Calculated properties

1. BeHg3S4 in I-42m, (100) surface, 5.6 Å film: r2SCAN+D3(BJ) ionization energy 6.30 eV
2. (100)-oriented InAlSb$_{2}$ surface in P-4m2, No. 115, 6.7 Å thick: PBEsol+D3 ionization energy 4.62 eV
3. (100)-oriented SnTaO$_{3}$ surface in C2, No. 5, 10.3 Å thick: HSE12 ionization energy 6.10 eV
4. (11-20)-oriented CdHgSSe surface in P3m1, No. 156, 6.4 Å thick: DFT (r2SCAN) ionization energy 5.99 eV